Calculated properties

When NbN (niobium mononitride) in Fm$\bar{3}$m (under equibiaxial tensile strain in the (111) plane, relaxed along the normal) is calculated with DFT (r2SCAN) (remark: in r2SCAN the structure is unstable, or nearly so, even before it's strained), the volume strain ε$_V$ at 0.8% in-plane biaxial strain is 0.5 %, the volume strain ε$_V$ at 2% in-plane biaxial strain is 1.5 %, the volume strain ε$_V$ at 4% in-plane biaxial strain is 3.4 %, the volume strain ε$_V$ at 6% in-plane biaxial strain is 5.3 %, the volume strain ε$_V$ at 8% in-plane biaxial strain is 7.0 % and the volume strain ε$_V$ at 10% in-plane biaxial strain is 8.4 %.